* Sc(10-10) contact to WS2 monolayer: r2SCAN+rVV10 unrelaxed work of separation 1.798 J/m², spacing 1.883 Å, work function of the contact 3.704 eV, change of vacuum level on adding the sheet 0.847 eV
* Ti(10-11) contact to ZrS3 monolayer: r2SCAN+rVV10 (remark: the sheet didn't stay whole) unrelaxed work of separation 6.761 J/m², spacing 1.453 Å, work function of the contact 4.067 eV, change of vacuum level on adding the sheet 0.640 eV
* Pt(111) contact to SnSe monolayer: r2SCAN+rVV10 (remark: the sheet didn't stay whole) unrelaxed work of separation 1.894 J/m², spacing 2.314 Å, work function of the contact 5.857 eV, change of vacuum level on adding the sheet -1.627 eV
* monolayer arsenene on Pd(100): r2SCAN+rVV10 unrelaxed work of separation 2.143 J/m², spacing 2.077 Å, work function of the contact 5.168 eV, change of vacuum level on adding the sheet -0.446 eV
* NiAl(110) contact to PtSe2 monolayer: r2SCAN+rVV10 unrelaxed work of separation 1.074 J/m², spacing 2.331 Å, work function of the contact 4.901 eV, change of vacuum level on adding the sheet 0.013 eV
* ZrTe2 contact to WS2 monolayer: r2SCAN+rVV10 unrelaxed work of separation 0.265 J/m², spacing 3.518 Å, work function of the contact 5.034 eV, change of vacuum level on adding the sheet -0.035 eV
* Pt3Sn(111) contact to WSi2N4 monolayer: r2SCAN+rVV10 unrelaxed work of separation 0.498 J/m², spacing 3.184 Å, work function of the contact 5.226 eV, change of vacuum level on adding the sheet -1.045 eV
* Ta2Se contact to InSe monolayer: r2SCAN+rVV10 unrelaxed work of separation 0.327 J/m², spacing 3.145 Å, work function of the contact 3.811 eV, change of vacuum level on adding the sheet 0.350 eV
* Pt3Sn(111) contact to BiOI monolayer: r2SCAN+rVV10 unrelaxed work of separation 0.369 J/m², spacing 3.464 Å, work function of the contact 5.191 eV, change of vacuum level on adding the sheet -0.382 eV
* Ga(010) contact to phosphorene monolayer: r2SCAN+rVV10 (remark: the sheet didn't stay whole) unrelaxed work of separation 1.214 J/m², spacing 2.409 Å, work function of the contact 4.878 eV, change of vacuum level on adding the sheet -0.039 eV
* monolayer phosphorene on Cu(110): r2SCAN+rVV10 (remark: the sheet didn't stay whole) unrelaxed work of separation 1.842 J/m², spacing 1.97 Å, work function of the contact 4.464 eV, change of vacuum level on adding the sheet 0.063 eV
* TiN(100) contact to PbI2 monolayer: r2SCAN+rVV10 unrelaxed work of separation 0.375 J/m², spacing 3.266 Å, work function of the contact 2.845 eV, change of vacuum level on adding the sheet 0.622 eV